DFT results

With r2SCAN meta-GGA, we obtain for La2MgIrO6 [P21/c] a calculated band-gap energy of 0.29 eV.